crystal	space group	system	theory	calculated VBM–CBM gap [eV]	measured
1T-zirconium diselenide	P-3m1, No. 164	after r2SCAN+rVV10 structural relaxation	DD-RSH-CAM with spin-orbit coupling	0.84	optical gap = 1.2 eV (nominal composition, actually Se-deficient, optical measurements)